[r2SCAN+rVV10] a-SiO2 with an OH site density of 4.1 sites/nm², reaction OH* + OctPO3H2 → C8H18O3P* + H2O (OctPO3H2 = octylphosphonic acid), 2.90 nm² of surface per supercell (remark: one patch of a glass that a learned potential made; the slab has a lower form): Si–O bond length of the newly formed bond in the product = 1.64 Å